Substitutional As on the Se site (As_Se) in CuGaSiSe4 (No. 82) was studied in derived from HSE06, and from the study of a defect (r2SCAN, against HSE06's band edges), where its depth of the dopant acceptor level from the nearest band edge equals 0.64 eV.
Within r2SCAN+rVV10, BAsO3 (P-3) is found to have a ρ of 3.19 g/cm3, an energy relative to the most stable decomposition products of 104 meV atom⁻¹ and a cohesive energy per atom of 5.42 eV atom⁻¹.
Within r2SCAN meta-GGA, Ag3AuRu2(SO4)6 (No. 2) (remark: the magnetic order is undecided) is found to have a net magnetic moment μ of 0.06 μB/atom.
Within r2SCAN+rVV10, LiTl2In3F12 (No. 5) is found to have a ΔH_f of -2.65 eV atom⁻¹.